monoclinic hafnium dioxide (#14), N_O-Ta_Hf pair, charge -1, spin 1/2, on the O site with 4 Hf at a mean 2.20 Å, about C1 symmetry, nucleus: O with 2 Hf at 2.01 to 2.14 Å and 1 Ta at 2.05 Å, 2.05 Å from the atom with the most spin
functional: r2SCAN on HSE06 geometries
remark: in a test radical the isotropic part was over 25% off the all-electron value
isotropic ¹⁷O hyperfine constant A_iso: -0.72 MHz
¹⁷O dipolar hyperfine coupling T (A∥ = a_iso + 2T): -3.73 MHz

HfZrO4 (hafnium zirconate) (#7), point defect Fe_Hf, polar orthorhombic phase, Hf and Zr in alternate (001) planes, charge +1, spin 5/2, about C1 symmetry, nucleus: O with 1 Fe at 1.88 Å, 1 Hf at 2.11 Å and 1 Zr at 2.23 Å, 1.88 Å from the atom with the most spin
functional: DD-PBE0 on HSE06 geometries
remark: a lower, rearranged state exists
isotropic ¹⁷O hyperfine constant A_iso: -4.85 MHz
¹⁷O dipolar hyperfine coupling T (A∥ = a_iso + 2T): -4.43 MHz
¹⁷O quadrupolar coupling constant CQ: -5.01 MHz
spin density integrated over the atom's Voronoi cell: 0.077 electrons

m-zirconium oxide, point defect Sc_Zr, charge 0, spin 1/2, about C1 symmetry, nucleus: O with 3 Zr at 2.04 to 2.18 Å, 2.82 Å from the atom with the most spin
functional: DD-PBE0 on HSE06 geometries
remark: a lower, rearranged state exists
isotropic ¹⁷O hyperfine constant A_iso: -6.48 MHz
¹⁷O dipolar hyperfine coupling T (A∥ = a_iso + 2T): -8.05 MHz
¹⁷O quadrupolar coupling constant CQ: -1.15 MHz
spin density integrated over the atom's Voronoi cell: 0.046 electrons

rutile germanium oxide, point defect Zn_Ge, charge +1, spin 3/2, about C2h symmetry, nucleus: O with 2 Ge at 1.86 Å and 1 Zn at 1.95 Å, 2.84 Å from the atom with the most spin, mean of 2 alike
functional: HSE06
isotropic ¹⁷O hyperfine constant A_iso: -12.9 MHz
¹⁷O dipolar hyperfine coupling T (A∥ = a_iso + 2T): -7.62 MHz
¹⁷O quadrupolar coupling constant CQ: 8.51 MHz
asymmetry parameter of the electric-field-gradient (EFG) tensor: 0.16
spin density integrated over the atom's Voronoi cell: 0.149 electrons
atomic s spin population ρs (PAW sphere): 0.006 electrons